DFT results

formula; space group; functional; result
PdThOTe(112) surface; P4/nmm; r2SCAN meta-GGA; E_surf 0.60 J/m²
BaAu4; P63/mmc; r2SCAN meta-GGA; calculated bandgap energy 0.00 eV
Sr₂Si₂H₇; P3̄; r2SCAN meta-GGA; calculated bandgap energy 0.85 eV
Bi3SbS6; P21/m; r2SCAN+rVV10; calculated Eg^dir 1.31 eV
BaZn(O₂)₂; I4̄2d; HSE06 hybrid DFT; "calculated Eg^dir 4.63 eV; calculated band gap with SOC 4.63 eV"
Ag₃Ga₂(AsO₄)₃; Ia3̄d; HSE06 hybrid DFT; calculated bandgap energy 2.45 eV
MgAl2Te2S2; P-3m1; r2SCAN+rVV10; atomic volume 26.1 Å^3/atom
Ni₃₇Os₂O₄₀; P1̄; r2SCAN+U; "shear elastic modulus 94 GPa; modulus of elasticity in tension 245 GPa"